Calculated properties

With PET-MAD-S 1.6+D3(BJ) (machine-learned potential), we obtain for stannite Cu₂HgSiTe₄ [I4̄2m] (remark: without LO-TO splitting) a top optical phonon of 350 cm⁻¹.
Calculations on ZnSc₂O₄ [Fd3̄m] with rigid-ion Morse (force field) yield a volume of 11.8 Å³ per atom.
With HSE, we obtain for tetragonal AgInSe₂ a computed smallest direct gap of 0.982 eV. In experiments on AgInSe2 (I-42d), the band gap is 1.24 eV (chalcopyrite).
Calculations on Y₂SSe₂ [Immm] (+3% biaxial strain in (100), no Poisson relaxation) with DD-r2SCANH yield a computed band gap of 2.40 eV.
With r²SCAN, we obtain for Cd6Se3Te2S [P31m] an energy of formation of -0.70 eV per atom.
Calculations on Ti₄ZnInO₂ [P6̄m2] ((101̄0)-plane biaxial strain: +1.2%) with r²SCAN yield a lattice constant c of 13.94 Å, a density of 6.086 g/cm³, a mean distance to the nearest neighbour of 2.295 Å, a shortest distance from Zn to its first shell of neighbours of 2.787 Å, a longest distance from Zn to its first shell of neighbours of 3.052 Å and a strain normal to the (10-10) plane of -0.925 %.
Calculations on NbVRu₂ [P4/mmm] with r²SCAN yield a density of 9.826 g/cm³, a mean distance to the nearest neighbour of 2.672 Å, a lattice constant a of 4.238 Å, a lattice constant c of 3.255 Å and a mean distance from the Nb site to its 8 nearest neighbours of 2.672 Å.
Calculations on LaSbO₄ [C2/c] with DFT-LDA (remark: doubtful: it includes the strain energy of another functional's geometry) yield an energy of formation of -2.71 eV per atom.